Task: estimate the r2SCAN+rVV10 result for the tetragonal In2TeSe4 (101) surface (No. 87).
Answer: surface formation energy 0.46 J/m²

Q: What does r2SCAN give for the spinel Cr2MgO4 (100) surface (remark: may be polar)?
A: The surface formation energy is 2.02 J/m².